crystal	space group	functional	remark	energy of formation [eV/atom]
Sr₃O₂S	P3̄m1, No. 164	GGA-PBEsol	-	-2.53
NbMo3Se8	P-6m2	rev-vdW-DF2	-	-0.72
TiHfSi2	Pmmm	rSCAN	doubtful: it includes the strain energy of another functional's geometry	-0.47
ordered AlP₀.₆As₀.₄	R3m, No. 160	LDA	doubtful: it includes the strain energy of another functional's geometry	-0.53